Task: estimate the r2SCAN with HSE06 band edges result for Cl on S's site in PtS [P42/mmc] (remark: further charges may be stable).
Answer: E(+1/0) - E$_{VBM}$ 1.63 eV and E$_{CBM}$ - E(+1/0) 0.02 eV